DFT results

Calculations on hexagonal Sn2Zn3Au2 (No. 194) with DFT (r2SCAN) yield an average DOS within approximately ±0.4 eV of the Fermi level of 0.313 states/eV per atom.

Calculations on Ni15In4Sn (P4/mmm) with hybrid DFT (HSE06) yield an average DOS within approximately ±0.4 eV of the Fermi level of 0.288 states/eV per atom, a DOS spin polarization near E_F of -6.87 % and a highest spin moment of any atom of 0.639 μ_B.

With DFT (PBEsol), we obtain for Nb4SnC2S (P-6m2) a lowest zone-center optical phonon frequency (negative if imaginary) of 84.72 cm⁻¹.

Calculations on V substituting for Ge in Ni2GeO4 (Fd-3m) (1 in 4) with PBEsol+U yield a total spin moment per cell of 17 μ_B and a highest spin moment of any atom of 1.791 μ_B.

With PET-OMat-S (machine-learned potential), we obtain for rhombohedral Mn7Nb6 (No. 166) a compression modulus of 179 GPa.

With SOGGA, we obtain for a neutral Ni vacancy (next to 4 Ni and 8 Pt) in monoclinic Ni5Pt5Fe2 (No. 12) (36-atom supercell) an average DOS within approximately ±0.4 eV of the Fermi level of 1.206 states/eV per atom, a DOS spin polarization near E_F of -34.63 %, a total spin moment per cell of 32.44 μ_B and a highest spin moment of any atom of 3.029 μ_B.

Calculations on orthorhombic Ta5Si3 (pentatantalum trisilicide) (No. 69) with optB86b-vdW yield an average DOS within approximately ±0.4 eV of the Fermi level of 0.373 states/eV per atom.

Calculations on trigonal Al3Co2RhHf3 (No. 157) with DFT (r2SCAN) yield an average DOS within approximately ±0.4 eV of the Fermi level of 0.625 states/eV per atom.